First-principles data

We ran DFT-r2SCAN on Os3CaB2 in No. 191 and found that its heat of formation is -0.14 eV/atom.
We ran DFT-r2SCAN on zinc tellurite in No. 62 and found that its heat of formation is -1.26 eV/atom. Experiment gives ZnTeO3 (Pbca) a formation enthalpy of -717.4 kJ/mol (crystalline).
When V2TiC3 in No. 12 is calculated with DFT-r2SCAN, the heat of formation is -0.69 eV/atom.
We ran rev-vdW-DF2 on ScTeBr in No. 59 and found that its heat of formation is -1.46 eV/atom.
When Mo2TaSi6 in No. 21 is calculated with DFT-r2SCAN, the heat of formation is -0.42 eV/atom.
We ran DFT-r2SCAN on Ta6O in No. 12 and found that its heat of formation is -0.62 eV/atom.
We ran r²SCAN+rVV10 on Ti6Ru6AsP5 in P-62m and found that its heat of formation is -1.05 eV/atom.
When Be2ZnO3 in No. 44 is calculated with DFT-HSE06, the heat of formation is -2.36 eV/atom.
We ran r²SCAN+rVV10 on KPS2 in No. 9 and found that its heat of formation is -0.78 eV/atom.
When BeSc2Si3 in No. 191 is calculated with r²SCAN+rVV10, the heat of formation is -0.60 eV/atom.
We ran rev-vdW-DF2 on α-krypton difluoride and found that its heat of formation is -0.19 eV/atom. When KrF2 (solid) is measured, the formation enthalpy is 0.0535 eV/atom (298 K).
When AlBe3CuO5 in No. 160 is calculated with DFT-r2SCAN, the heat of formation is -2.69 eV/atom.
We ran DFT-r2SCAN on ULi3N3 in No. 221 and found that its heat of formation is -1.16 eV/atom.
We ran DFT-HSE06 on barium metaniobate in No. 55 and found that its heat of formation is -2.96 eV/atom.
When Cu5Ge5Si2 in No. 164 (no spin) is calculated with DFT-r2SCAN, the heat of formation is 0.01 eV/atom.
When PbDy3C in No. 221 is calculated with DFT-r2SCAN, the heat of formation is -0.72 eV/atom.